Calculated properties

crystal & symmetry & system & theory & result \\
\hline
orthorhombic TiZr2HfO8 & Cmm2 & V_O^{0} (site 2 of 4), 24-atom supercell, referenced to the pure elements & SevenNet-0 (machine-learned potential) & formation energy 5.48 eV \\
monoclinic ScInN2 & Cm & - & PBE0 & calculated Eg^dir 3.221 eV \\